Computed values

Crystal; Space group; Functional; Remark; Result
tetragonal HfTiCu; P4/mmm, tetragonal; r2SCAN meta-GGA; -; resistivity times mean free path along worst axis 35.0 ×10⁻¹⁶ Ω m²
monoclinic RhSF; P2₁/c, monoclinic; r2SCAN meta-GGA; -; "mean Bader basin volume (Rh) 14.1 Å³; mean Bader basin volume (S) 17.7 Å³; mean Bader basin volume (F) 11.5 Å³"
BaPt2SnAs; P21/m; r2SCAN meta-GGA; -; "interband ε2 (0.5 eV) 39; interband ε2 (0.75 eV) 34; interband ε2 (1 eV) 27; interband ε2 (1.25 eV) 29; interband ε2 (1.5 eV) 26; interband ε2 (2 eV) 13"
trigonal Zr₆CN₂; P-31m, trigonal; r2SCAN meta-GGA; -; hydrostatic bulk modulus 150 GPa
triclinic PdSCl₂; P-1, triclinic; r2SCAN+rVV10; -; "mean Bader charge (Pd) 0.53 e; mean Bader charge (S) 0.12 e; mean Bader charge (Cl) -0.33 e"
ScCu5In7; Imm2; r2SCAN meta-GGA; -; "permittivity at 633 nm (ε1) -12; permittivity at 633 nm (ε2) 42"
tetragonal SrScPd₂; P4/mmm, tetragonal; r2SCAN meta-GGA; -; "permittivity at 633 nm (ε1) -7.1; permittivity at 633 nm (ε2) 13"
orthorhombic AcThTe₆; Amm2, orthorhombic; r2SCAN+rVV10; -; "mean Bader charge (Ac) 1.83 e; mean Bader charge (Th) 1.96 e; mean Bader charge (Te) -0.63 e"
PaGeO4F; C2/m; r2SCAN meta-GGA; -; distance to the next valence band 0.01 eV
monoclinic Ba₆BiSe₂I₃; C2/m, monoclinic; r2SCAN+rVV10; -; volume 40.8 Å³/atom
monoclinic Y₆NiSe₃S₂; C2/m, monoclinic; r2SCAN meta-GGA; -; resistivity times mean free path along worst axis 61.6 ×10⁻¹⁶ Ω m²
tetragonal NaZnP; P4/nmm, tetragonal; r2SCAN meta-GGA; -; "gap slope with pressure 24.4 meV/GPa; computed gap slope with log volume -1.20 eV; computed least direct gap slope with log volume -1.20 eV; hydrostatic bulk modulus 48.9 GPa"
Sr3InRhO6; R-3c; r2SCAN meta-GGA; -; "electron mass (in the ab plane) 0.50 m_e; electron mass (along c) 0.39 m_e"
hexagonal LaNiPd; P-6m2, hexagonal; r2SCAN meta-GGA; -; volume 21.0 Å³/atom
tetragonal Ca₂PdPt; P4/mmm, tetragonal; r2SCAN meta-GGA; -; bulk modulus 71 GPa
trigonal LiPbNpBr₆; P-31c, trigonal; r2SCAN+rVV10 shifted to the HSE06 gap; -; "refractive index at 589 nm (across c) 2.01; refractive index at 589 nm (along c) 1.99"
monoclinic Rb₃UNp₂S₆; C2/m, monoclinic; r2SCAN+rVV10; -; "computed least direct gap 0.13 eV; computed band gap with spin-orbit coupling 0.00 eV"
orthorhombic Mn₄FeGe; Cmmm, orthorhombic; r2SCAN meta-GGA; -; "log moment slope with log volume 0.77; hydrostatic bulk modulus 105 GPa"
triclinic C₁₀H₅BrO₃; P-1, triclinic; r2SCAN+rVV10; -; "electron mass (at 14° from c) 2.7 m_e; electron mass (at 18° from the normal to the ac plane) 4.0 m_e; electron mass (at 15° from a) 17 m_e"
triclinic Ca₃Y₃N₅; P-1, triclinic; r2SCAN + spin-orbit coupling; -; r2SCAN gap with the coupling 0.34 eV
NbRuPtZn; I-4m2; r2SCAN meta-GGA; -; "colour CIELAB (L*) 79; colour CIELAB (a*) 0.00; colour CIELAB (b*) -1; colour CIELAB (C*) 1"
trigonal Fe₂Ge; P-3m1, trigonal; r2SCAN meta-GGA; metallic, and in good metals electrons carry most of the heat; "bulk over shear modulus 4.82; longitudinal sound speed 4.68 km/s; transverse sound speed 1.89 km/s; mean sound speed 2.14 km/s; Debye temperature 275 K; minimum lattice thermal conductivity 0.88 W/(m K)"
orthorhombic TlAg₃S₂; Pbcn, orthorhombic; r2SCAN shifted to the HSE06 gap; -; "computed onset above band gap 0.13 eV; onset of direct absorption at 10 per μm 2.29 eV; direct absorption at 589 nm 5.0 per μm; efficiency of an ideal solar cell 0.5 μm thick by direct absorption 26.6 %"
Fe4RhPd5; C2/m; r2SCAN meta-GGA; -; volume 13.9 Å³/atom